DFT results

Formula & Space group & Case & Theory & Mean atomic volume [Å³ per atom] \\
\hline
PbCdSe$_{2}$ & #156 & no spin & r2SCAN+rVV10 & 29 \\
Li$_{2}$Ni$_{3}$F$_{12}$ & #3 & - & DFT (r2SCAN) & 11 \\
Sm$_{2}$Bi & #62 & - & DFT (r2SCAN) & 32 \\
TiVS$_{2}$ & #164 & - & DFT (r2SCAN) & 16 \\